Computed values

Q: What does MACE-MPA-0 (machine-learned potential) give for MgSc2Au (space group P4/mmm) (remark: without LO-TO splitting)?
A: The top optical phonon is 237 cm-1.

Q: What does rVV10 give for SnTe (space group R3̄m) (remark: without LO-TO splitting)?
A: The top optical phonon is 155 cm-1.

Task: estimate the DFT-HSE06 result for Ba₃FInO₄ (space group I4/mcm) (remark: without LO-TO splitting).
Answer: top optical phonon 610 cm-1

Task: estimate the DFT-HSE06 result for CuH₂K (space group I4̄2d) (remark: without LO-TO splitting).
Answer: top optical phonon 1641 cm-1

Task: estimate the DFT-PBEsol result for AsBaF (space group Cmcm) (-2% biaxial strain parallel to (001)) (remark: without LO-TO splitting).
Answer: top optical phonon 261 cm-1

Task: estimate the rigid-ion Morse (force field) result for MgNiO₂ (space group I4₁/amd) (-1% biaxial strain parallel to (001)) (remark: not the ground state; without LO-TO splitting).
Answer: top optical phonon 664 cm-1

Q: What does r2SCAN+rVV10 give for F₃OW (space group Cmcm) (+2.4% biaxial strain parallel to (100), zero out-of-plane strain) (remark: without LO-TO splitting)?
A: The top optical phonon is 791 cm-1.

Task: estimate the DFT-HSE06 result for CsCl-type LiPd (space group Pm-3m) (+1% biaxial strain in the (111) plane) (remark: without LO-TO splitting).
Answer: top optical phonon 370 cm-1

Task: estimate the DFT-r2SCAN result for LaS₂ (space group C2/m) (remark: without LO-TO splitting).
Answer: top optical phonon 445 cm-1

Task: estimate the DFT-r2SCAN result for Pb2Sn2SSe3 (space group Pmm2) (-1.5% uniaxial strain along [010]) (remark: without LO-TO splitting).
Answer: top optical phonon 191 cm-1

Q: What does PET-OMat-S (machine-learned potential) give for Ni5Tl (space group Cmmm) (remark: without LO-TO splitting)?
A: The top optical phonon is 246 cm-1.

Q: What does BLYP give for LaPbSbO6 (space group P312) (at 15 GPa) (remark: without LO-TO splitting)?
A: The top optical phonon is 673 cm-1.

Task: estimate the SevenNet-0 (machine-learned potential) result for CaHgF4 (space group P4/mmm) (remark: without LO-TO splitting).
Answer: top optical phonon 360 cm-1

Task: estimate the DFT-r2SCAN result for AlMoN₂Ti₂ (space group Imm2) (at 16 GPa) (remark: without LO-TO splitting).
Answer: top optical phonon 725 cm-1

Q: What does BEEF-vdW give for CsFH₂Sr (space group P4/mmm) (at 0.5 GPa) (remark: without LO-TO splitting)?
A: The top optical phonon is 986 cm-1.

Task: estimate the r2SCAN+rVV10 result for orthorhombic GeS (space group Pnma) (-1.6% uniaxial strain along [001]) (remark: without LO-TO splitting).
Answer: top optical phonon 335 cm-1

Task: estimate the DFT-r2SCAN result for As₂W (space group C2/m) (+1% biaxial strain parallel to (001), zero out-of-plane strain) (remark: without LO-TO splitting).
Answer: top optical phonon 277 cm-1

Task: estimate the PET-OMat-S (machine-learned potential) result for CuHf₂P₃ (space group P4̄m2) (remark: without LO-TO splitting).
Answer: top optical phonon 305 cm-1

Q: What does DFT-PBEsol give for Sc3Pt2Mg (space group P4/mmm) (remark: without LO-TO splitting)?
A: The top optical phonon is 295 cm-1.

Task: estimate the DFT (LDA) result for Ag2CdZrS4 (space group I-42m) (remark: without LO-TO splitting).
Answer: top optical phonon 367 cm-1

Task: estimate the DFT-PBEsol result for C₆Si₅Zr (space group R3) (remark: without LO-TO splitting).
Answer: top optical phonon 889 cm-1

Q: What does DFT (LDA) give for Sc2HfAu (space group P4/mmm) (remark: without LO-TO splitting)?
A: The top optical phonon is 233 cm-1.

Q: What does PET-OMat-S (machine-learned potential) give for Ir₂La₂Ni (space group Immm) (+1.5% biaxial strain parallel to (001)) (remark: without LO-TO splitting)?
A: The top optical phonon is 206 cm-1.

Q: What does Stillinger-Weber (force field) give for Cd₃S₂Te₂Zn (space group R3m) (remark: without LO-TO splitting)?
A: The top optical phonon is 412 cm-1.

Task: estimate the PET-OMAD-S (machine-learned potential) result for AuHfIrSn (space group I4̄m2) (remark: without LO-TO splitting).
Answer: top optical phonon 153 cm-1

Q: What does DFT-HSE06 give for AsIn₄N₂P (space group Pm) (remark: without LO-TO splitting)?
A: The top optical phonon is 509 cm-1.

Task: estimate the DFT-PBEsol result for FeB-type CuLa (remark: without LO-TO splitting).
Answer: top optical phonon 162 cm-1

Q: What does DFT-PBEsol give for CuFPSr (space group P4/nmm) (constrained to the SrCuAsF lattice) (remark: without LO-TO splitting)?
A: The top optical phonon is 287 cm-1.

Task: estimate the DFT-PBEsol result for A15 SnV₃ (space group Pm3̄n) (-1.5% strain applied along the [110] axis) (remark: without LO-TO splitting).
Answer: top optical phonon 270 cm-1

Task: estimate the DFT-r2SCAN result for Br₃K₂Na (space group I4/mmm) (remark: without LO-TO splitting).
Answer: top optical phonon 140 cm-1

Task: estimate the B3LYP+SOC result for HgTe₄Zn₃ (space group P4̄3m) (remark: without LO-TO splitting).
Answer: top optical phonon 161 cm-1

Task: estimate the SevenNet-l3i5 (machine-learned potential) result for Al₃As₂CuTe₂ (space group P4̄m2) (constrained to the CuGa₃As₂Te₂ lattice) (remark: without LO-TO splitting).
Answer: top optical phonon 348 cm-1